Calculated properties

DFT-r2SCAN gives Y12Si5S28 (space group P3) an enthalpy of formation of -1.84 eV atom⁻¹.
DFT-r2SCAN gives podlesnoite (BaCa2(CO3)2F2) a ρ_calc of 3.63 g/cm³, an E_hull (compound itself excluded from the hull) of -1 meV per atom and a cohesive energy (E_coh) of 5.94 eV atom⁻¹. Experiment gives it a density of 3.6 g/cm³ (podlesnoite, calculated from X-ray cell).
DFT-r2SCAN predicts that double perovskite Ba2YIrO6 has a modulus of rigidity (G) of 78 GPa and a Young's modulus of 199 GPa.
DFT-r2SCAN gives Sr3In4O9 (space group R32) an enthalpy of formation of -2.24 eV atom⁻¹.
r2SCAN+rVV10 predicts that Ta2Se (space group P4/nmm) has an isolated-layer ionization energy IE (work function if metallic) of 3.73 eV, a vacuum level offset ΔE_vac between the two sides of an isolated layer of 0.00 eV, a calculated ΔEg (free-standing 1L − bulk) of 0.00 eV, a total magnetic moment per area of an isolated single layer of 0 μB per nm² and an E_exf per unit area of 34.3 meV/Å^2.
DFT-r2SCAN predicts that the (311) surface of Sr6SnO8 (space group Fm-3m) has a surface energy σ of 1.12 J m-2.
DFT-r2SCAN predicts that the (001) surface of Tl2Cu2GeTe4 (space group Ibam) (remark: perhaps lowered by a distortion) has a surface energy σ of 0.17 J m-2.
the study of a defect (r2SCAN+rVV10, against HSE06's band edges) gives the P_i defect in Hg2CdTe2S (space group Cmc2_1) a defect formation energy at mid-gap under the most favorable growth conditions of 1.45 eV and an interstitial E_f at EF = Eg/2 (elemental chemical potential) of 1.45 eV.